Calculated properties

compound; space group; system; theory; remark; highest-frequency Γ mode without LO–TO splitting [cm-1]
PCl2Br; P1; on the lattice of AsCl2Br; rVV10; without LO-TO splitting; 417
ordered Rb0.8Li0.2H; R-3m; -; HSE06; without LO-TO splitting; 807
Al3CuTa2; R-3m; -; MACE-MPA-0 (machine-learned potential); without LO-TO splitting; 507
MgCaPH; P4/nmm; -; PET-OMAD-S (machine-learned potential); without LO-TO splitting; 930
GaCu2PSe4; I-42m; -; PET-OMat-S (machine-learned potential); without LO-TO splitting; 229
PbZnSr2Te4; P2/m; -; GGA-PBEsol; without LO-TO splitting; 145
sodium cadmium phosphate; I-4; +3% biaxial strain in the (100) plane, other dimensions held; GGA-PBEsol; without LO-TO splitting; 975
ReSnS3Se; P3m1; -; HSE06+D3(BJ); without LO-TO splitting; 403
ordered ZrIn0.5Al0.5; P4/mmm; +0.5% biaxial strain in the (100) plane; HSE06; without LO-TO splitting; 300
D022 Pd3Nb; -; -; GGA-PBEsol; without LO-TO splitting; 211
MgScGa2; P4/mmm; -; GGA-PBEsol; without LO-TO splitting; 303
hexagonal mercury(II) oxide; -; -; HSE06+D3(BJ); without LO-TO splitting; 629
Al4Ir5Ta; P4/mmm; -; PET-OMAD-S (machine-learned potential); without LO-TO splitting; 419
SbTe5; P2/m; +3% biaxial strain in the (001) plane, other dimensions held; r²SCAN; without LO-TO splitting; 144
NbSrP2O8; C2/m; -; r²SCAN; without LO-TO splitting; 1198
SnCa3Sr3S8; R-3m; -; r²SCAN; without LO-TO splitting; 274
C11b PdTi2; -; -1.5% uniaxial strain along [100]; EAM (force field); without LO-TO splitting; 252
YPSe4; P-1; at 1.5 GPa; rVV10; without LO-TO splitting; 433
Au2ThNa2Se4; C2/m; -; GGA-PBEsol; without LO-TO splitting; 186
CaHN; I4mm; -; r2SCAN+D3(BJ); without LO-TO splitting; 3398
Cu2CsCl2I; P2_1/m; -; GGA-PBEsol; without LO-TO splitting; 241
Fe2LaGe2; I4/mmm; +1.6% uniaxial strain along [100]; r²SCAN; without LO-TO splitting; 316
ordered In0.25Al0.75As; Pmm2; -; SevenNet-l3i5 (machine-learned potential); without LO-TO splitting; 354
TlScSSe; P-6m2; -; GGA-PBEsol; without LO-TO splitting; 329
TcCsRb2O4; I-4; -; GGA-PBEsol; without LO-TO splitting; 792
ordered Ta0.5Nb2.5In; I4/mmm; -; PET-OMAD-S (machine-learned potential); without LO-TO splitting; 230
BiAg3Te4; C2/m; -; GGA-PBEsol; without LO-TO splitting; 161
Pt2IrTi; P4/mmm; -; GGA-PBEsol; without LO-TO splitting; 208
ordered Cd0.6Zn0.4Te; I-4m2; -; PET-MAD-S 1.6 (machine-learned potential); without LO-TO splitting; 187
CdBr3; C2; -; r²SCAN; "doubtful: it relaxed to a cell whose proportions differ from the given one's by over 8%; without LO-TO splitting"; 194
InPdRhY; F-43m; -; GGA-PBEsol; without LO-TO splitting; 182
ordered Cs0.5Rb0.5VN2; F-43m; -; HSE06; without LO-TO splitting; 1094